Calculated properties

Formula, System, Functional, Remark, Result
"thermally driven atomic layer deposition of CoSi2 on (110)-oriented, Co/Si-terminated CoSi2 via successive Co(acac)3, Si2Cl6 and H2 doses", "doses: 10 Pa for 2 s then 100 Pa for 10 s then 100 Pa for 10 s, with 5 s purges, acac: acetylacetonate", a mean-field microkinetic model on RPBE//rev-vdW-DF2 (worse than guessing on published processes), "this model missed its lab check; the model has no sink for the precursor's carbon, so any that stays limits growth; some by-products' volatility is assumed; saturation is unsure, as dense layers rebuild the surface; no growth of CoSi2; that may be false, as this functional puts deposition too far uphill", net areal density of Co atoms added per cycle at 400 °C 0.00 atoms/nm²; net areal density of Si atoms added per cycle at 400 °C 0.00 atoms/nm²
"ABC-type thermal ALD of Co on Co(0001) (A = Co2(CO)8, B = O2, C = NH3)", "doses: 10 Pa for 2 s then 100 Pa for 10 s then 100 Pa for 10 s, with 5 s purges", a mean-field microkinetic model on rev-vdW-DF2 (worse than guessing on published processes), "this model missed its lab check; may miss an oxide, with no Hubbard U; the model has no sink for the precursor's carbon, so any that stays limits growth; unlimited, CVD-like growth from an endless supply of gas, with solid C favoured", net areal density of Co atoms added per cycle at 300 °C 170000 atoms/nm²; net areal density of Co atoms added per cycle at 400 °C 160000 atoms/nm²